Computed values

Within PBE0-D3(BJ)/SMD//B3LYP-D4, the aqueous cleavage of the Si-H bond of SiH2(GeH3)-H (a cluster model of SiGe) by HF with H3O⁺ (3 further explicit waters, etchant at 1 mol/L, its parts already together, direct path with no adduct) (remark: this method missed its lab check; the change with temperature is unreliable) is found to have a log10 of the Eyring rate per bond in s⁻¹ (80 °C, 1 mol/L of preassociated etchant) of -2.5. Within ωB97M-V/C-PCM//B3LYP-D4, the oxidation of the Si–Ge bond in SiGe (modeled as a Si(OH)3-GeH3 cluster) by H2O2 together with F⁻ in aqueous solution (3 further explicit waters, etchant at 1 mol/L, its parts already together, multistep oxidation) (remark: this method missed its lab check; the change with temperature is unreliable; ωB97M-V's barriers for Ge and SiGe are far above those from measured etch rates) is found to have a log10 of the Eyring rate per bond in s⁻¹ (80 °C, 1 mol/L of preassociated etchant) of 5.6.